Computed values

1. Ni(111) with adsorbed CH3C(CH2)NC: rev-vdW-DF2 nearest-neighbour C_ads–Ni_surf distance 1.85 Å, nearest-neighbour N_ads–Ni_surf distance 2.19 Å, longest C-N bond length in the adsorbate 1.41 Å, longest carbon-carbon bond length in the adsorbate 1.50 Å
2. CH3N(CH2)CHCN(CH2)CH3/δ-Ni2Si(100) (Ni-terminated, axes b < a < c): rev-vdW-DF2 nearest-neighbour C_ads–Ni_surf distance 1.91 Å, longest C-N bond length in the adsorbate 1.47 Å, internal C-C bond length of the adsorbate 1.44 Å
3. Al/Ni-terminated NiAl(110) with adsorbed CH2CHNH2: rev-vdW-DF2 nearest-neighbour C_ads–Ni_surf distance 2.06 Å, nearest-neighbour N_ads–Al_surf distance 2.07 Å, longest C-H bond length in the adsorbate 1.10 Å, internal C-C bond length of the adsorbate 1.42 Å, intra-adsorbate C–N bond length 1.47 Å, intra-adsorbate N–H bond length 1.03 Å